DFT results

O vacancy near the SiO2/strained-Si0.75Ge0.25(001) interface, strain set by Si, 0.2 Å from the interface 2 plane, in Si0.75Ge0.25, coordinated to 2 Si / TASK (remark: one site in one model; shallow levels aren't counted) / stable charge across the gap of Si0.75Ge0.25 0.00 e
V_O near the interface of HfO2/SiO2 on Si0.75Ge0.25(001) pseudomorphically strained to Si, a-SiO2 region, distance d = 0.1 Å from interface 1, SiO2 on the top Si0.75Ge0.25(001) face / DFT (r2SCAN) (remark: one site in one model; shallow levels aren't counted) / stable charge across the gap of Si0.75Ge0.25 0.00 e